Calculated properties

We ran r²SCAN+rVV10 on monoclinic La₄SiPBr₂ (No. 10) and found that its wavelength of the reflectance dip is 600 nm and its R_min at the reflectivity dip is 22 %.
When orthorhombic In₈Ni₇Pr₄ (No. 65) is calculated with r²SCAN, the Fermi-level density of states is 0.51 per eV per atom.
When tetragonal AlZn₄Au₃Y₂ (No. 115) is calculated with r²SCAN, the L* is 80, the a* value is 5, the b* coordinate in CIELAB colour space is 13 and the C*ab is 14.
We ran r²SCAN on Sc3Pd3Al2 (P63/mcm) and found that its L* is 79, its a* value is 0.00, its b* coordinate in CIELAB colour space is 7 and its C*ab is 7.